{"formula": "GaSn3Sb", "sg": "C2/m", "case": "(11-1) surface", "xc": "r²SCAN+rVV10", "WF [eV]": 4.42}
{"formula": "Al2Ti3O5", "sg": "C2/m", "xc": "r²SCAN+U", "formation energy [eV per atom]": -2.48}
{"formula": "RbEuS2", "sg": "R-3m", "xc": "GGA-PBEsol", "f-electron excitation energy to the unoccupied bands in the Hubbard-I approximation [eV]": 7.8}
{"formula": "ordered ZrSb0.5P0.5 (10-10)", "sg": "P6_3/mmc", "xc": "r²SCAN", "surface energy σ [J m⁻²]": 1.24}